Computed values

* a-Si3N4 surface bearing 4.3 NH2 groups and 4.3 NH groups per nm², reaction [C5HF6O2]* + MoO2Cl2 → Cl* + [C5HF6O2]MoO2Cl at a full inhibitor layer of hexafluoroacetylacetone (enol) (bound by Hhfac + NH2* → C5HO2F6* + NH3; 1.7 per nm²), 1.16 nm² slab cell, gas phase at 10 Pa: transition-state theory on optB88-vdW//r²SCAN+rVV10 (remark: not checked against measurements; its edge-sharing tetrahedra may be unusually reactive; one patch of a glass that a learned potential made; the slab has a lower form; with estimated vibrations) log10 of the rate constant of the reaction from the adsorbed state in s⁻¹ (400 °C) -1.0
* Cu (111), bare, reaction AlMe3 → AlMe2* + Me* (AlMe3 = trimethylaluminium), 0.88 nm² slab cell, gas phase at 10 Pa: transition-state theory on rev-vdW-DF2//r²SCAN+rVV10 (remark: this method missed its lab check on sticking probabilities; a lower path may exist) log10 of the rate constant of the reaction from the adsorbed state in s⁻¹ (250 °C) 11.1
* amorphous TiO2 with 4.1 OH/nm², reaction [C5H7O2]* + MoCl5 → Cl* + [C5H7O2]MoCl4* at a full inhibitor layer of acetylacetone (enol) (bound by Hacac + OH* → C5H7O2* + H2O; 2.0 per nm²), 1.46 nm² slab cell, gas phase at 10 Pa: transition-state theory on rev-vdW-DF2//r²SCAN+rVV10 (remark: not checked against measurements; from a constrained structure, not a true saddle; one patch of a glass that a learned potential made; the constraint may raise the top; with estimated vibrations) log10 of the rate constant of the reaction from the adsorbed state in s⁻¹ (400 °C) 10.1
* methylated amorphous SiO2 (a model of SiOCH), with 2.8 Si-CH3 and 1.4 OH per nm², carrying the product of O-H* + Ru(PhEt)(Et-chd) → O-Ru(PhEt)(Et-chd·H)*, reaction Ru(PhEt)(Et-chd·H)* + H2 → RuH(PhEt)(Et-chd·H)* + H* (with that H on an atom that held the fragment), 1.45 nm² slab cell, gas phase at 10 Pa: transition-state theory on optB88-vdW//r²SCAN+rVV10 (remark: not checked against measurements; a lower path may exist; one patch of a glass that a learned potential made; the slab may have a lower form) log10 of the rate constant of the reaction from the adsorbed state in s⁻¹ (250 °C) -1.5
* bare Ru(0001), reaction Ta(NMe2)5 → Ta(NMe2)4* + NMe2* (Ta(NMe2)5 = pentakis(dimethylamido)tantalum) at a full inhibitor layer of (dimethylamino)trimethylsilane (bound by SiMe3(NMe2) → SiC5H14N* + ½ H2; 1.9 per nm²), less one molecule per cell,, 1.57 nm² cell, gas at 10 Pa: transition-state theory on rev-vdW-DF2//r²SCAN+rVV10 (remark: not checked against measurements; an unconfirmed saddle; with estimated vibrations) log10 of the rate constant of the reaction from the adsorbed state in s⁻¹ (250 °C) 0.6
* Cl-terminated Si(100)-(2×1), one Cl per surface dimer atom, reaction PH2(tBu) → PH(tBu)* + H* (opening one of the surface's Si-Si bonds; PH2(tBu) = (tert-butyl)phosphine), 1.18 nm² slab cell, gas phase at 10 Pa: transition-state theory on rev-vdW-DF2//r²SCAN+rVV10 (remark: this method missed its lab check on sticking probabilities; with estimated vibrations) log10 of the rate constant of the reaction from the adsorbed state in s⁻¹ (250 °C) -2.2
* amorphous HfO2 with 6.7 OH/nm², reaction [C6H6N]* + HfCl4 → Cl* + [C6H6N]HfCl3 at a full inhibitor layer of aniline (bound by aniline + OH* → C6H6N* + H2O; 4.2 per nm²), 1.19 nm² slab cell, gas phase at 10 Pa: transition-state theory on HSE06-D3(BJ)//r²SCAN+rVV10 (remark: not checked against measurements; from a constrained structure, not a true saddle; one patch of a glass that a learned potential made; with estimated vibrations) log10 of the rate constant of the reaction from the adsorbed state in s⁻¹ (250 °C) 0.9
* clean (100)-oriented TiN surface, reaction [C2H3O2]* + Ru(tmm)(CO)3 → [C2H3O2]Ru(tmm)(CO)2* + CO (Ru(tmm)(CO)3 = tricarbonyl(trimethylenemethane)ruthenium) at a full inhibitor layer of acetic acid (bound by AcOH → C2H3O2* + ½ H2; 5.6 per nm²), 1.78 nm² slab cell, gas phase at 10 Pa: transition-state theory on rev-vdW-DF2//r²SCAN+rVV10 (remark: not checked against measurements; from a constrained structure, not a true saddle; with estimated vibrations) log10 of the rate constant of the reaction from the adsorbed state in s⁻¹ (250 °C) -29.8
* W (110), bare, reaction [C4H7O]* + MoO2Cl2 → Cl* + [C4H7O]MoO2Cl* at a full inhibitor layer of butanal (bound by butanal → C4H7O* + ½ H2; 4.0 per nm²), 1.48 nm² slab cell, gas phase at 10 Pa: transition-state theory on optB88-vdW//r²SCAN+rVV10 (remark: not checked against measurements; a higher saddle may lie on the way; with estimated vibrations) log10 of the rate constant of the reaction from the adsorbed state in s⁻¹ (400 °C) 4.3
* amorphous Ta2O5 with 4.7 OH/nm², reaction Hf(OiPr)4 → Hf(OiPr)3* + OiPr* (Hf(OiPr)4 = tetraisopropoxohafnium), 1.27 nm² slab cell, gas phase at 10 Pa: transition-state theory on ωB97M-V//r²SCAN+rVV10 (remark: r2SCAN+rVV10 missed its lab check on sticking probabilities; crowded by its periodic images; one patch of a glass that a learned potential made; the adsorbed molecule has a nearly broken bond; the saddle may be that of another motion; the slab has a lower form; with estimated vibrations) log10 of the rate constant of the reaction from the adsorbed state in s⁻¹ (250 °C) 4.2
* amorphous Al2O3 with 7.2 OH per nm², reaction MoF6 → MoF5* + F* at a full inhibitor layer of butylphosphonic acid (bound by BuPO3H2 + OH* → PC4H10O3* + H2O; 5.4 per nm²), 1.11 nm² cell, gas at 10 Pa: transition-state theory on HSE06-D3(BJ)//r²SCAN+rVV10 (remark: not checked against measurements; from a constrained structure, not a true saddle; one patch of a glass that a learned potential made; the reference layer relaxed to a lower form; the slab has a lower form; with estimated vibrations) log10 of the rate constant of the reaction from the adsorbed state in s⁻¹ (400 °C) -34.6
* amorphous MoO3 with 4.1 OH/nm² (model of the native oxide on Mo), reaction Ru(acac)2(CO)2 → Ru(acac)2(CO)* + CO (Ru(acac)2(CO)2 = bis(acetylacetonato)dicarbonylruthenium), 1.46 nm² slab cell, gas phase at 10 Pa: transition-state theory on optB88-vdW//r²SCAN+rVV10 (remark: r2SCAN+rVV10 missed its lab check on sticking probabilities; an upper limit; from a constrained structure, not a true saddle; its electronic state is in doubt; one patch of a glass that a learned potential made; with estimated vibrations) log10 of the rate constant of the reaction from the adsorbed state in s⁻¹ (250 °C) -5.4
* bare Mo(110), reaction Mo(NtBu)2(NMe2)2 → Mo(NtBu)(NMe2)2* + NtBu* (Mo(NtBu)2(NMe2)2 = bis(tert-butylimido)bis(dimethylamido)molybdenum) at a full inhibitor layer of butanal (bound by butanal → C4H7O* + ½ H2; 5.9 per nm²), 1.54 nm² cell, gas at 10 Pa: transition-state theory on optB88-vdW//r²SCAN+rVV10 (remark: not checked against measurements; a structure isn't fully relaxed; a surface atom is drawn up, over an unknown barrier; from a constrained structure, not a true saddle; its electronic state is in doubt; the inhibitors move aside, over an unknown barrier; with estimated vibrations) log10 of the rate constant of the reaction from the adsorbed state in s⁻¹ (250 °C) -46.6
* bare Co(0001), reaction [C5H7O2]* + Hf(NMe2)4 → NMe2* + [C5H7O2]Hf(NMe2)3* (Hf(NMe2)4 = tetrakis(dimethylamido)hafnium) at a full inhibitor layer of acetylacetone (enol) (bound by Hacac → C5H7O2* + ½ H2; 2.7 per nm²), less one molecule per cell,, 1.47 nm² cell, gas at 10 Pa: transition-state theory on rev-vdW-DF2//r²SCAN+rVV10 (remark: not checked against measurements; from a constrained structure, not a true saddle; with estimated vibrations) log10 of the rate constant of the reaction from the adsorbed state in s⁻¹ (250 °C) 8.8
* wurtzite CoO(0001) with 5.7 bridging OH per nm² (a model of cobalt's native oxide), reaction [C2H3O2]* + MoO2Cl2 → Cl* + [C2H3O2]MoO2Cl* at a full inhibitor layer of acetic acid (bound by AcOH + OH* → C2H3O2* + H2O; 5.7 per nm²), less one molecule per cell,, 1.40 nm² cell, gas at 10 Pa: transition-state theory on HSE06-D3(BJ)//r²SCAN+rVV10 (remark: not checked against measurements; from a constrained structure, not a true saddle; with estimated vibrations) log10 of the rate constant of the reaction from the adsorbed state in s⁻¹ (400 °C) 3.8
* amorphous WO3 with 4.1 × 10¹⁴ OH/cm² (model of W native oxide), reaction Ru(tmm)(CO)3 → Ru(tmm)(CO)2* + CO (Ru(tmm)(CO)3 = tricarbonyl(trimethylenemethane)ruthenium) at a full inhibitor layer of butylphosphonic acid (bound by BuPO3H2 + OH* → PC4H10O3* + H2O; 1.4 per nm²), less one molecule per cell,, 1.46 nm² slab cell, gas phase at 10 Pa: transition-state theory on optB88-vdW//r²SCAN+rVV10 (remark: not checked against measurements; an unconfirmed saddle; one patch of a glass that a learned potential made; with estimated vibrations) log10 of the rate constant of the reaction from the adsorbed state in s⁻¹ (250 °C) -1.2